Calculated properties

| formula | system | method | remark | result |
|---|---|---|---|---|
| a-InGaZnO (In:Ga:Zn = 3:1:2) | In atom (bonded to 6 O; 3.97 Å from the defect) at an O vacancy holding one H (charge -1; as H on metal; the missing O was bonded to 3 In and 1 Zn; nearest metals In at 1.7 Å, In at 2.1 Å, In at 2.5 Å, In at 2.7 Å and Zn at 3.7 Å) | HSE06 on r²SCAN geometries | such values missed their lab check, which had only other elements; a learned potential made the glass; it may ionize in a larger cell; metals trap two of the electrons, and in HSE06 such forms are almost never as stable as charge +1 | C_Q(¹¹⁵In) -278 MHz |
| P42/nmc tetragonal Hf0.5Zr0.5O2:(Ta,N), Ta on 3.12% of cation sites, N on 1.56% of anion sites | σ = 0, single SQS configuration, Zr16Hf15TaO63N | DFT (r2SCAN) | the same calculation in r2SCAN+rVV10 missed its lab check | E − E_Pca2_1 54.6 meV per formula unit |
| a-InGaZnO (In:Ga:Zn = 1:3:2) | O atom (neighbours Ga at 1.80 Å (which has 4 O), Ga at 1.83 Å (4 O), Ga at 2.34 Å (5 O); 2.99 Å from the defect) at an O vacancy (charge +2; the missing O was bonded to 1 Ga and 2 Zn; nearest metals Zn at 2.4 Å, Zn at 2.6 Å, Ga at 2.8 Å, Ga at 3.4 Å and Ga at 3.4 Å) | LAK with a full core hole on r²SCAN geometries | such values missed their lab check; a learned potential made the glass | O K-edge XANES onset shift (same atom, with defect minus without) -1.30 eV; change in oxygen K-edge X-ray absorption centroid energy from that of the same atom without the defect -0.03 eV |
| an O vacancy with added F near the interface of amorphous SiO2 on amorphous InGaZnO4 | 2.2 Å into the amorphous InGaZnO4 from interface 1 | DFT (r2SCAN) | one site in one model; shallow levels aren't counted | lowest-formation-energy charge state across the whole amorphous InGaZnO4 band gap 1 e |
| the aqueous cleavage of the Si-N bond of Si(OH)2-NH in the ring Si(OH)2NH(SiH2NH)2 (a cluster model of silicon nitride) by water (helped by H3PO4) | 3 further explicit waters, etchant at 1 mol/L, associative path | ωB97M-V/SMD//B3LYP-D4 | this method missed its lab check; ωB97M-V's Si-N barriers are far below those from measured etch rates | contribution of the gas-phase electronic energy to Δ‡G at T = 25 °C 4.5 kJ/mol; implicit solvation contribution to the free energy barrier at 25 °C -33.0 kJ/mol; ZPE contribution to ΔG‡ at 25 °C 13.3 kJ/mol; thermal contribution to the activation enthalpy (excluding zero-point energy) at 25 °C 0.1 kJ/mol; entropic contribution (−TΔS‡) to the Gibbs free energy of activation at 25 °C 55.3 kJ/mol |
| bare p(2×2) buckled-dimer (100) surface of silicon modified by adding 3.4 HF per square nanometer | recoil ejection of F from the surface, primary knock-on atom F in the topmost position, 1 F–Si bond to the slab, directed along the normal toward vacuum, 1.18 nm² cell, 0 K | r²SCAN molecular dynamics | this method missed its lab check on differences between elements' cohesive energies | threshold recoil energy E_th 6.70 eV; threshold recoil energy / frozen-atom removal energy 1.16 |
| RuAl(110) (clean surface) | C atom (in C4H10AlO; bonded to 3 H and C; one of 2 alike) of reacted AlMe2(OiPr) (split into C4H10AlO (on Al and Ru) and CH3 (on Ru)), surface concentration Γ = 1.00 nm⁻² | RPBE ΔSCF on r²SCAN+rVV10 geometries | its lab check passed, but had no case like this; other products may be lower | C 1s core-electron binding energy (CEBE) from E_F on a scale anchored to one measured line 284.67 eV |
| loss of one H atom from adsorbed CoH(PF3)2 to the Al/Co-terminated CoAl(110) surface, leaving Co(PF3)2* and H* | - | harmonic transition-state theory on r²SCAN+rVV10//rev-vdW-DF2 | the same calculation in rev-vdW-DF2 missed its lab check on barriers; the saddle has no imaginary mode on a rigid slab; the slab's lower magnetic state isn't used | log10 k_f(200 °C) in s⁻¹ 10.7; log10 k_f(300 °C) in s⁻¹ 11.0; log10 k_f(400 °C) in s⁻¹ 11.2; log10 k_b (s⁻¹ per site, unit coverages) at 300 °C 8.8 |
| HBr/α-Al2O3(0001) adsorption system (2.9 molecules nm⁻², initially clean surface) | 1.37 nm² supercell | r²SCAN+rVV10 | from a provisional projection | back-bond strength as mean ICOHP before modification, Al–O bonds that stay intact at surface Al bonding to 1 added Br -6.94 eV; mean ICOHP per intact Al–O back bond in the modified surface, surface Al carrying 1 added Br -5.56 eV |
| amorphous In-Ga-O with In:Ga = 3:1 | In atom (bonded to 5 O; to 4 O without the defect; 2.92 Å from the defect) at interstitial H (charge -1; as a hydroxyl; nearest metals In at 2.6 Å, In at 2.8 Å, In at 2.8 Å, In at 2.9 Å and Ga at 3.0 Å) | HSE06 on r²SCAN geometries | such values missed their lab check, which had only other elements; a learned potential made the glass; the structure isn't a minimum in HSE06; it may ionize in a larger cell; metals trap two of the electrons, and in HSE06 such forms are almost never as stable as charge +1; includes a lasting rearrangement of the glass | C_Q(¹¹⁵In) -407 MHz |
| chromium–bismuth neutral-atom pair in isolation | lowest electronic state found, unrestricted calculation | scalar-relativistic CCSD(T) | unlike r2SCAN's | net number of unpaired electrons at 1.5 Å 3; net number of unpaired electrons at 1.6 Å 3 |
| HCl/SiO2(0001) (α-quartz, 3.5 molecules nm⁻² adsorbed on the clean siloxane-bridged surface) | 1.44 nm² supercell | HSE06//r²SCAN+rVV10 | a rebuilt layer, which a real surface needn't reach | valence-band maximum (VBM) of the upper half-slab on the absolute vacuum scale -8.93 eV; CBM of the slab's upper half vs. vacuum -1.53 eV |
| gas-phase reaction Ta(O)Et3 → Ta(O)Et2 + Et | - | a collision-limit estimate on PBE0-D3(BJ) | not checked against measurements | maximum possible log10 k∞ at 200 °C, k∞ in s⁻¹ -13.9; maximum possible log10 k∞ at 300 °C, k∞ in s⁻¹ -8.1; maximum possible log10 k∞ at 400 °C, k∞ in s⁻¹ -4.0 |
| amorphous InGaZnO4 | In atom (neighbours O at 2.08, 2.09, 2.10, 2.20 and 2.32 Å; nearest metal In at 3.10 Å; 2.28 Å from the defect) at an O vacancy (charge +1; the missing O was bonded to 1 In, 2 Ga and 1 Zn; nearest metals Ga at 1.8 Å, Zn at 2.1 Å, In at 2.3 Å, Ga at 2.3 Å and Ga at 3.4 Å) | LAK on r²SCAN geometries | not checked against measurements; a learned potential made the glass; it may ionize in a larger cell; the isotropic part lacks core polarization; this form is never the stable one in HSE06 | ¹¹⁵In Fermi contact hyperfine coupling 356 MHz; smallest-magnitude eigenvalue of the In-115 hyperfine matrix 342 MHz; middle eigenvalue of the In-115 hyperfine matrix (ordered by magnitude) 343 MHz; A_max(¹¹⁵In) (hyperfine principal value of largest magnitude) 382 MHz |
| O-precovered Ru(0001) (0.25 ML, hcp sites, 2×2) | surface Ru atom (bonded to 9 Ru, and to O and C of the adsorbate; 1.2 Å below the adsorbate-free surface's top heavy atom; one of 3 alike) beside intact adsorbed W(CO)6, surface concentration Γ = 0.99 nm⁻² | r²SCAN+rVV10 | at best metastable, as a reacted form is lower | shortest Ru–Ru bond 2.55 Å; maximum Ru–Ru bond length 2.75 Å; bond length between surface Ru and adsorbate O 2.11 Å; bond length between surface Ru and adsorbate C 2.17 Å |
| a proton bound to O at the 180° domain wall on (010) in polar orthorhombic (Pca21) HfO2 | with the tetragonal pattern reversed and the polar layers in register, which is locally Pbca, charge +1, defect at (0.25, 0.25, 0.25) of the non-polar parent's cell, 4-fold O site, one defect per 53 Å² of wall | HSE06 on r²SCAN+rVV10 geometries | not checked against measurements; the proton changes its anion as the wall passes; a lower form on the path isn't counted; uncorrected for its images' field, which can attract the wall | defect binding energy at the domain wall, where positive values favour binding 0.232 eV |